Calculated properties

Task: estimate the RPBE on rescaled r²SCAN geometries result for an isolated [100] nanowire with a diameter of 1.2 nm, made of tantalum phosphide (TaP) (space group I4_1md) (wire stoichiometry Ta12P12, 24-atom 1D unit cell, alternative spin state, summed moment 0.02 μB/cell, max. local moment 0.3 μB) (remark: functionals differ widely on its moments).
Answer: relative energy per 24-atom cell (above its spin state with moments of up to 0.23 μB that sum to 0.48 μB) 0.018 eV